DFT results

rev-vdW-DF2 predicts that H2O adsorbed at Ru(10-15) with 2.4 nm⁻² of pre-adsorbed Me-amd (1.69 nm² cell, Me-amd: N,N'-dimethylacetamidinate) has a smallest bond length between O of the adsorbate and Ru of the surface of 2.35 Å and an O–H bond length in the adsorbate of 0.99 Å.